Within DFT-PBEsol, PbSnTe$_2$ (R3m, #160) is found to have a lowest optical phonon at the zone centre (negative if imaginary) of 52.87 cm⁻¹.